First-principles data

| crystal | space group | method | low-frequency dielectric constant |
|---|---|---|---|
| Ca2SnO4 | Pbam | HSE06 | 12 |